According to r²SCAN with HSE06 band edges, a native Sr interstitial in Sr$_2$Zr$_3$O$_8$ in C2/m, No. 12 (remark: further charges may be stable) has a PL band width W(300 K) for hole capture by the +1 state of 0.65 eV.